Calculated properties

Formula & Case & Theory & Remark & Long-range Em from the lowest-energy site in the +1 charge state [eV] \\
\hline
interstitial H in amorphous InGaZnO4 (cooled at 3 K/ps) & 168-atom sample no. 6 & HISS & a learned potential made the glass; the activation energy is too high, to judge by measurements & 1.83 \\